Computed values

| compound | symmetry | method | result |
|---|---|---|---|
| PtAg2In | I-4m2, #119 | HSEsol+SOC | electronic density of states near the Fermi level (within about 0.2 eV) 0.291 states/eV per atom; average vF 11.77 10⁵ m/s |
| B3N2P | I-4m2, #119 | PET-OMat-S (machine-learned potential) | enthalpy of formation -0.53 eV/atom |